First-principles data

With r²SCAN+SOC, we obtain for substitutional scandium on the yttrium site (ScY) in tetragonal In₉Y₂La [P4/mmm, tetragonal] (substituted fraction x = 1/4) a mean density of states in a window of roughly ±0.4 eV centred on E_F of 0.426 states/eV per atom.